crystal; space group; method; density of states within about 0.4 eV of the Fermi level [states/eV per atom]
MoTa3As4P4; Cm, No. 8; r²SCAN+SOC; 0.279